Computed values

According to MS0, the Sr-Ag-Ga compound Sr3Ag2Ga7 (C2/m) has a density of states N(E) averaged over approximately EF ± 0.4 eV of 0.366 states/eV per atom. At the HSE06 level, Ru at the Fe position (Ru_Fe) (next to 6 Fe, 5 Mn and 3 Ni) in Mn-Fe-Ni compound Mn3Fe3Ni (R3m) (1 in 12) (remark: doubtful: the result may owe much to the strain of another method's geometry) shows a density of states N(E) averaged over approximately EF ± 0.4 eV of 0.333 states/eV per atom, a spin polarization near the Fermi level of -12.89 %, a total spin magnetic moment of the cell of 72.65 Bohr magnetons and a largest atomic spin magnetic moment of 3.679 Bohr magnetons.